Calculated properties

| Formula | Space group | Method | Result | measured |
|---|---|---|---|---|
| Na5Ge3 | P6_3/mcm, #193 | DFT-r2SCAN | mass density 2.81 g/cc; E_hull (compound itself excluded from the hull) 190 meV/atom; E_coh 2.10 eV atom⁻¹; density of states at the Fermi energy 0.64 per eV per atom | - |
| Al3W4B4 | Immm, #71 | r2SCAN+rVV10 | mass density 11.38 g/cc; E_hull (compound itself excluded from the hull) 88 meV/atom; E_coh 6.62 eV atom⁻¹; density of states at the Fermi energy 0.27 per eV per atom | - |
| AlCd2KTe4 | I-42m, #121 | r2SCAN+rVV10 | mass density 4.86 g/cc; E_hull (compound itself excluded from the hull) 90 meV/atom; E_coh 2.81 eV atom⁻¹ | - |
| BiLiSe2 | I4_1/amd, #141 | r2SCAN+rVV10 | mass density 6.45 g/cc; E_hull (compound itself excluded from the hull) 27 meV/atom; E_coh 3.19 eV atom⁻¹ | - |
| palmierite-type Ba3P2O8 | - | DFT-r2SCAN | mass density 5.22 g/cc; E_hull (compound itself excluded from the hull) -143 meV/atom; E_coh 5.87 eV atom⁻¹ | density = 5.25 g/cm³ |
| Os3B | R-3c, #167 | DFT-r2SCAN | mass density 19.23 g/cc; E_coh 7.26 eV atom⁻¹; density of states at the Fermi energy 1.031 per eV per atom | - |
| Li6Ni3In5GaO15 | C2/c | DFT-r2SCAN | mass density 6.04 g/cc; E_hull (compound itself excluded from the hull) 32 meV/atom; E_coh 4.49 eV atom⁻¹ | - |
| ReV11Si4 | P-42m, #111 | DFT-r2SCAN | mass density 6.95 g/cc; E_hull (compound itself excluded from the hull) 3 meV/atom; E_coh 5.40 eV atom⁻¹; density of states at the Fermi energy 1.22 per eV per atom | - |